{"compound": "monoclinic CsCl₂ (010) surface", "space_group": "C2/m, #12", "system": "d_slab = 7.1 Å", "method": "HSE03", "electron affinity (EA) [eV]": 3.7}
{"compound": "hexagonal K₄MgCdSn₂ (112̄0) surface", "space_group": "P6̄m2, #187", "system": "d_slab = 10.4 Å", "method": "GGA-PBEsol", "electron affinity (EA) [eV]": 2.7}
{"compound": "trigonal SrNi₂F₆ (112̄0) surface", "space_group": "P3̄1m, #162", "system": "d_slab = 10.4 Å", "method": "GGA-PBEsol", "electron affinity (EA) [eV]": 4.9}
{"compound": "orthorhombic LiLa₂O₃H (010) surface", "space_group": "Immm, #71", "system": "d_slab = 5.6 Å", "method": "r²SCAN", "electron affinity (EA) [eV]": 1.6}
{"compound": "monoclinic CaLa₂ZrO₆ (010) surface", "space_group": "P2₁/c, #14", "system": "d_slab = 9.0 Å", "method": "GGA-PBEsol", "electron affinity (EA) [eV]": 2.0}
{"compound": "monoclinic RbSnCl₂I (110) surface", "space_group": "P2₁/m, #11", "system": "d_slab = 9.2 Å", "method": "HSE", "electron affinity (EA) [eV]": 2.6}
{"compound": "rhombohedral Cu₂SnCl₆", "space_group": "R3̄, #148", "system": "sheet, 2-layer-thick film", "method": "rVV10", "electron affinity (EA) [eV]": 5.9}
{"compound": "rhombohedral CdHg₂Zn₂S₅ (112̄0) surface", "space_group": "R3m, #160", "system": "d_slab = 4.0 Å", "method": "r²SCAN", "electron affinity (EA) [eV]": 3.8}
{"compound": "monoclinic HfVO₄ (100) surface", "space_group": "C2/m, #12", "system": "d_slab = 18.1 Å", "method": "vdW-DF-cx", "electron affinity (EA) [eV]": 4.0}
{"compound": "trigonal AlSnO₃ (112̄0) surface", "space_group": "P3̄1m, #162", "system": "d_slab = 5.0 Å", "method": "GGA-PBEsol", "electron affinity (EA) [eV]": 4.3}
{"compound": "monoclinic Mg₆SSe₅ (010) surface", "space_group": "C2/m, #12", "system": "d_slab = 17.2 Å", "method": "GGA-PBEsol", "electron affinity (EA) [eV]": 3.8}
{"compound": "Pt4S2Se3Te3", "space_group": "Cm", "system": "sheet, 1 layer", "method": "N12", "remark": "doubtful", "electron affinity (EA) [eV]": 3.8}
{"compound": "Sr4PbSe5", "space_group": "I4/m", "system": "(100) surface, 19.6 Å film", "method": "BEEF-vdW", "electron affinity (EA) [eV]": 2.6}
{"compound": "orthorhombic In₅PAsSb₃ (010) surface", "space_group": "Imm2, #44", "system": "d_slab = 6.7 Å", "method": "HSE", "electron affinity (EA) [eV]": 4.3}
{"compound": "Ge3Si2", "space_group": "I41/amd", "system": "(001) surface, 7.0 Å film, hydrogen-capped", "method": "HSE", "electron affinity (EA) [eV]": 2.9}
{"compound": "tetragonal Tl₂HgSnTe₄ (100) surface", "space_group": "I4̄2m, #121", "system": "d_slab = 4.2 Å", "method": "r²SCAN", "electron affinity (EA) [eV]": 4.4}
{"compound": "monoclinic Gd₂SCl₄ (001) surface", "space_group": "C2/c, #15", "system": "d_slab = 10.3 Å", "method": "r²SCAN", "electron affinity (EA) [eV]": 5.0}
{"compound": "trigonal LaTlI", "space_group": "P3̄m1, #164", "system": "sheet, 1 layer thick", "method": "rVV10", "electron affinity (EA) [eV]": 3.7}
{"compound": "KNO2", "space_group": "P21/c", "system": "(010) surface, 9.5 Å film", "method": "r²SCAN", "electron affinity (EA) [eV]": 2.6}
{"compound": "orthorhombic discandium trisulfide (010) surface", "space_group": "Fddd, #70", "system": "d_slab = 7.7 Å", "method": "LDA", "electron affinity (EA) [eV]": 4.7}
{"compound": "monoclinic HfSnSe₂Te₂ (010) surface", "space_group": "C2/m, #12", "system": "d_slab = 7.7 Å", "method": "GGA-PBEsol", "electron affinity (EA) [eV]": 5.2}
{"compound": "Fr3FeF6", "space_group": "Fm-3m", "system": "(110) surface, 6.8 Å film", "method": "r2SCAN+rVV10", "electron affinity (EA) [eV]": 2.6}
{"compound": "tetragonal zinc orthosilicate (101) surface", "space_group": "I4̄2m, #121", "system": "d_slab = 8.1 Å", "method": "SCAN", "electron affinity (EA) [eV]": 4.0}
{"compound": "tetragonal ordered HgS₀.₅Te₀.₅ (110) surface", "space_group": "I4̄2d, #122", "system": "d_slab = 6.6 Å", "method": "r²SCAN", "electron affinity (EA) [eV]": 4.3}
{"compound": "monoclinic In₄NP₂As (010) surface", "space_group": "Cm, #8", "system": "d_slab = 10.1 Å", "method": "GGA-PBEsol", "electron affinity (EA) [eV]": 4.5}
{"compound": "In3Ga2PSb4", "space_group": "R3m", "system": "(11-20) surface, 6.6 Å film", "method": "HSE", "electron affinity (EA) [eV]": 4.3}
{"compound": "monoclinic CdGeBr₄", "space_group": "C2/m, #12", "system": "sheet, 2-layer-thick film", "method": "r2SCAN+rVV10", "electron affinity (EA) [eV]": 3.7}
{"compound": "InAlPSb", "space_group": "R3m", "system": "(11-20) surface, 10.5 Å film", "method": "LDA", "electron affinity (EA) [eV]": 4.3}
{"compound": "low-cristobalite aluminium orthophosphate (110) surface", "system": "d_slab = 10.2 Å", "method": "HSE06@PBE", "electron affinity (EA) [eV]": 2.3}
{"compound": "monoclinic LaAuS₂ (010) surface", "space_group": "C2/m, #12", "system": "d_slab = 6.9 Å", "method": "GGA-PBEsol", "electron affinity (EA) [eV]": 3.6}
{"compound": "orthorhombic-I ZrO2", "space_group": "Pbca", "system": "(010) surface, 10.0 Å film", "lab value": "ZrO2 (phase not stated): electron affinity 2.07 eV", "method": "HISS", "electron affinity (EA) [eV]": 2.9}
{"compound": "tetragonal MgLa₂SiO₆ (100) surface", "space_group": "I4/m, #87", "system": "d_slab = 8.0 Å", "method": "HSE", "electron affinity (EA) [eV]": 1.7}